[PBEsol on r2SCAN geometries] initially clean Ge(100)-p(2×2) (asymmetric dimers) with 0.8 HF/nm² added, recoil ejection of H from the surface, H knocked outward at 0° to the surface normal, starting 0.14 Å below the highest atom, 1 H-Ge bond to the substrate, 1.28 nm² supercell at 0 K (remark: the same calculation in r2SCAN missed its lab check on differences between elements' cohesive energies): ΔE for removal of neutral H to infinity (all atoms frozen) = 3.09 eV
[RPBE on r2SCAN geometries] chlorinated m-HfO2(-111) with 2.3 singly coordinated and 6.9 bridging Cl per nm², recoil ejection of HfCl from the surface, Hf at z_top − 2.88 Å (z_top = highest atom), HfCl kicked as one unit along the outward normal with its shared ligands, bonded to the surface via 6 Hf-O, 1 Hf-Cl and 1 Cl-Hf, A = 1.31 nm², T = 0 K (remark: not checked against measurements): energy cost of removing a neutral HfCl group with both fragment and surface held rigid = 17.59 eV
[PBEsol on r2SCAN geometries] pristine monoclinic ZrO2(-111), recoil ejection of O from the surface, O on top of the slab, bound to the surface by 2 O-Zr bonds, kicked 50° off the outward normal along a random unobstructed azimuth, 1.33 nm² lateral cell, 0 K (remark: not checked against measurements): ΔE for removal of neutral O to infinity (all atoms frozen) = 9.85 eV
[PBEsol on r2SCAN geometries] rearranged form of amorphous Al2O3 with F, then modified (O replaced by 2 F: 0.9 per nm²), recoil ejection of AlF2 from the surface, surface-normal impulse toward the vacuum on all of AlF2, linked to the slab by 2 Al–O bonds, its Al located 1.32 Å below the uppermost atom, 1.11 nm² cell at 0 K (remark: not checked against measurements; a learned potential made the glass): energy cost of removing a neutral AlF2 group with both fragment and surface held rigid = 7.31 eV
[PBEsol on r2SCAN geometries] H-modified Al(111) (1.2 H nm⁻² added to the bare surface), recoil ejection of AlH from the surface, kick along the outward normal to the group AlH as a whole, which has 9 Al-Al and 2 H-Al bonds to the surface and whose Al lies 0.86 Å below the highest atom, 0.83 nm² cell at 0 K (remark: the same calculation in r2SCAN missed its lab check on differences between elements' cohesive energies): energy cost of removing a neutral AlH group with both fragment and surface held rigid = 3.73 eV
[DFT-r2SCAN] Cl-modified Cu(111) (18.2 Cl nm⁻² added to the bare surface), recoil ejection of CuCl from the surface, kick along the outward normal to the entire CuCl group with the ligands it shares with neighbours, 1 Cu–Cu, 3 Cu–Cl and 2 Cl–Cu surface bonds, Cu 1.75 Å beneath the top atom, cell area 0.66 nm², 0 K (remark: this method missed its lab check on differences between elements' cohesive energies): energy cost of removing a neutral CuCl group with both fragment and surface held rigid = 3.69 eV
[DFT-r2SCAN] SiO2(101) (α-cristobalite) with 4.9 single silanols/nm², post-modified with 4.9 HCl/nm², recoil ejection of HCl from the surface, outward-normal kick to the whole HCl, not covalently bound, H 0.34 Å below the topmost atom, 1.63 nm² surface cell at 0 K (remark: not checked against measurements): energy cost of removing a neutral HCl group with both fragment and surface held rigid = 0.60 eV
[r2SCAN+rVV10 on r2SCAN geometries] Si(100)-(2×1), with one F on each dimer atom, recoil ejection of Si from the surface, kick along the outward normal to the Si atom, which has 4 Si-Si bonds to the surface and lies 2.71 Å below the highest atom, 1.18 nm² cell at 0 K (remark: the same calculation in r2SCAN missed its lab check on differences between elements' cohesive energies): ΔE for removal of neutral Si to infinity (all atoms frozen) = 9.13 eV
[r2SCAN+rVV10 on r2SCAN geometries] H-modified Mo(110) (1.2 H nm⁻² added to the bare surface), recoil ejection of H from the surface, primary knock-on atom H in the topmost position, 3 H–Mo bonds to the slab, directed along the normal toward vacuum, 0.84 nm² cell, 0 K (remark: the same calculation in r2SCAN missed its lab check on differences between elements' cohesive energies): ΔE for removal of neutral H to infinity (all atoms frozen) = 3.19 eV
[HSE06 on r2SCAN geometries] HCl-modified H:Si0.5Ge0.5(100)-(2×1) (1.6 added HCl/nm², originally one H per dimer atom), recoil ejection of H from the surface, H knocked outward at 0° to the surface normal, starting 0.49 Å below the highest atom, 1 H-Ge bond to the substrate, 1.22 nm² supercell at 0 K (remark: not checked against measurements): ΔE for removal of neutral H to infinity (all atoms frozen) = 3.15 eV
[r2SCAN+rVV10 on r2SCAN geometries] fluorinated anatase TiO2(101), with 5.2 terminal F and 5.2 bridging F per nm², recoil ejection of F from the surface, kick along the outward normal to the F atom, which has 1 F-Ti bond to the surface and is outermost, 1.16 nm² cell at 0 K (remark: not checked against measurements): ΔE for removal of neutral F to infinity (all atoms frozen) = 5.63 eV
[PBEsol on r2SCAN geometries] hydroxylated wurtzite ZnO(0001), with 5.6 bridging OH per nm², recoil ejection of OH from the surface, kick along the outward normal to the group OH as a whole, which has 3 O-Zn bonds to the surface and whose O lies 0.96 Å below the highest atom, 1.08 nm² cell at 0 K (remark: not checked against measurements; not converged with the k-mesh): energy cost of removing a neutral OH group with both fragment and surface held rigid = 4.23 eV
[PBEsol on r2SCAN geometries] initially bare cubic TaN(100), then modified (N replaced by 3 Cl: 1.3 per nm²), recoil ejection of Cl from the surface, PKA: outermost Cl with 1 Cl–Ta bond to the surface, direction: outward normal, cell: 0.77 nm², temperature: 0 K (remark: not checked against measurements): ΔE for removal of neutral Cl to infinity (all atoms frozen) = 4.59 eV
[DFT-r2SCAN] Cl-modified Pt(111) (1.2 Cl nm⁻² added to the bare surface), recoil ejection of Cl from the surface, primary knock-on atom Cl in the topmost position, 3 Cl–Pt bonds to the slab, directed along the normal toward vacuum, 0.80 nm² cell, 0 K (remark: this method missed its lab check on differences between elements' cohesive energies; r2SCAN probably overstates the slab's magnetism): ΔE for removal of neutral Cl to infinity (all atoms frozen) = 2.93 eV
[RPBE on r2SCAN geometries] O-substituted TiN(100) (5.6 O per nm² on N sites), initially bare, recoil ejection of TiO from the surface, Ti at z_top − 0.27 Å (z_top = highest atom), TiO kicked as one unit along the outward normal with its shared ligands, bonded to the surface via 3 Ti-N, 1 Ti-O and 4 O-Ti, A = 0.71 nm², T = 0 K (remark: not checked against measurements): energy cost of removing a neutral TiO group with both fragment and surface held rigid = 10.16 eV
[r2SCAN+rVV10 on r2SCAN geometries] zinc-blende ZnS(110), with one H2S for each top Zn, a third of them split into SH and H, recoil ejection of Zn(SH) from the surface, surface-normal impulse toward the vacuum on all of Zn(SH), linked to the slab by 3 Zn–S bonds, its Zn located 2.71 Å below the uppermost atom, 1.22 nm² cell at 0 K (remark: not checked against measurements): energy cost of removing a neutral Zn(SH) group with both fragment and surface held rigid = 5.52 eV
[RPBE on r2SCAN geometries] Cl-doped ML MoS2, 2.9 nm⁻² of Cl on S sites, recoil ejection of MoCl from the surface, Mo at z_top − 1.90 Å (z_top = highest atom), MoCl kicked as one unit along the outward normal with its shared ligands, bonded to the surface via 4 Mo-S, 1 Mo-Cl and 2 Cl-Mo, A = 1.40 nm², T = 0 K (remark: not checked against measurements): energy cost of removing a neutral MoCl group with both fragment and surface held rigid = 7.87 eV
[HSE06 on r2SCAN geometries] clean amorphous InGaZnO4 after addition of HCl at 3.4 nm⁻², recoil ejection of Cl from the surface, Cl knocked outward at 0° to the surface normal, starting 0.01 Å below the highest atom, 1 Cl-In bond to the substrate, 1.16 nm² supercell at 0 K (remark: not checked against measurements; a learned potential made the glass): ΔE for removal of neutral Cl to infinity (all atoms frozen) = 4.06 eV
[RPBE on r2SCAN geometries] rearranged form of bare β-Ga2O3(010), then modified (O replaced by 2 F: 0.7 per nm²), recoil ejection of GaF from the surface, kick along the outward normal to the group GaF as a whole with ligands that it shared with its neighbours, which has 3 Ga-O and 1 F-Ga bonds to the surface and whose Ga lies 0.53 Å below the highest atom, 1.37 nm² cell at 0 K (remark: not checked against measurements): energy cost of removing a neutral GaF group with both fragment and surface held rigid = 7.36 eV
[r2SCAN+rVV10 on r2SCAN geometries] bare bixbyite In2O3(111), recoil ejection of In from the surface, T = 0 K, cell area A = 1.78 nm², outward recoil ⊥ surface, In bound to 5 substrate O atoms, height −0.87 Å relative to the topmost atom (remark: not checked against measurements): ΔE for removal of neutral In to infinity (all atoms frozen) = 12.22 eV
[r2SCAN+rVV10 on r2SCAN geometries] GaAs (110) bearing one OH on every topmost Ga atom and one H on every topmost As atom, recoil ejection of AsH from the surface, surface-normal impulse toward the vacuum on all of AsH, linked to the slab by 3 As–Ga bonds, its As located 2.08 Å below the uppermost atom, 1.35 nm² cell at 0 K (remark: not checked against measurements): energy cost of removing a neutral AsH group with both fragment and surface held rigid = 5.56 eV
[PBEsol on r2SCAN geometries] bare WC(0001), ending in W, recoil ejection of W from the surface, primary knock-on atom W in the topmost position, 3 W–C bonds to the slab, directed along the normal toward vacuum, 0.88 nm² cell, 0 K (remark: not checked against measurements; the free atom's calculated spin isn't the real one's): ΔE for removal of neutral W to infinity (all atoms frozen) = 13.58 eV
[PBEsol on r2SCAN geometries] rearranged amorphous Si3N4 with F and NH, recoil ejection of Si from the surface, T = 0 K, cell area A = 1.16 nm², outward recoil ⊥ surface, Si bound to 4 substrate N atoms, height −1.73 Å relative to the topmost atom (remark: not checked against measurements; a learned potential made the glass): ΔE for removal of neutral Si to infinity (all atoms frozen) = 15.59 eV
[RPBE on r2SCAN geometries] VN(100) surface without adsorbates, recoil ejection of V from the surface, T = 0 K, cell area A = 0.67 nm², outward recoil ⊥ surface, V bound to 5 substrate N atoms, height −0.33 Å relative to the topmost atom (remark: not checked against measurements; the free atom's calculated spin isn't the real one's): ΔE for removal of neutral V to infinity (all atoms frozen) = 7.34 eV
[RPBE on r2SCAN geometries] H-terminated 4H-SiC(0001) with one H bonded to every topmost Si, recoil ejection of SiH from the surface, kick 25° from the outward normal at a random open azimuth to the group SiH as a whole, which has 3 Si-C bonds to the surface and whose Si lies 1.49 Å below the highest atom, 0.98 nm² cell at 0 K (remark: not checked against measurements): energy cost of removing a neutral SiH group with both fragment and surface held rigid = 9.41 eV